{"formula": "monoclinic SnCdAg2SeS3", "sg": "Cm", "xc": "r²SCAN", "ΔEf [eV per atom]": -0.4}
{"formula": "monoclinic MnGe2Se4", "sg": "P21/m", "xc": "r2SCAN+rVV10", "ΔEf [eV per atom]": -0.4}
{"formula": "LiYI4", "sg": "P2/m", "xc": "r2SCAN+D4", "ΔEf [eV per atom]": -1.5}
{"formula": "monoclinic HfTeO5", "sg": "C2/c", "xc": "r2SCAN+rVV10", "ΔEf [eV per atom]": -2.2}